Calculated properties

beta-gallia, substitutional Ag impurity at the Ga site, 6-fold O-coordinated Ga site, mean distance 2.00 Å, total magnetic moment 1 μB for q = +1 and 2 μB for q = 0
functional: HISS
remark: the host also self-traps holes; from an extrapolated curve; such barriers missed their lab check, and real ones can be far lower
classical barrier for hole capture at charge state 0 (configuration-coordinate diagram): 0.04 eV

β-phase Ga₂O₃(2̄01) with an amorphous Al₂O₃ overlayer, Al atom (bonded to 3 O at 1.75 to 1.77 Å and 1 F at 1.83 Å; bonded to the added F; 0.5 Å into the amorphous Al2O3 from the interface) at an O vacancy with added F (charge +1; 0.9 Å into the amorphous Al2O3 from the interface) in a stack
functional: r2SCAN ΔSCF on HSE06 geometries
remark: atoms' shifts narrowly missed their lab check; one small model of the interface; the glass has partly ordered; the frozen core made Al's shifts 12% off in test molecules
Al 2p chemical shift from the average binding energy in the bulk-like region of the amorphous Al₂O₃ in the absence of the defect: 1.09 eV

O interstitial near the Si₄O₅N₂–Si(001) interface, 5.0 Å into the amorphous Si4O5N2 from interface 2, bonded to 1 N + 1 Si at charge 0, bonded to 2 Si at charge -2
functional: HISS
remark: one site in one model; a metastable level in HSE06; not converged with the cell's size; its depth differs with its charge; the same calculation in HSE06 missed its lab check
(0/-1) charge transition level above the Si VBM: 1.08 eV
(-1/-2) charge transition level above the Si VBM: 0.59 eV

adsorbate-free Ru (0001) facet, surface Ru atom (bonded to 9 Ru, and to 2 C of the adsorbate; 0.1 Å above the adsorbate-free surface's top heavy atom; one of 2 alike) beside intact adsorbed 3-hexyne, surface coverage 0.99 nm⁻²
functional: r2SCAN ΔSCF on r2SCAN+rVV10 geometries
remark: its lab check passed, but had no case like this
Ru 3d5/2 XPS peak position on a Fermi-referenced binding-energy scale calibrated with one measured line: 279.83 eV
ΔEB(Ru 3d5/2) relative to the substrate line: -0.16 eV
Ru 3d5/2 core-level shift excluding final-state screening, relative to the same line of the substrate: -0.14 eV
final-state (screening) contribution to the Ru 3d5/2 binding energy shift from the substrate line: -0.02 eV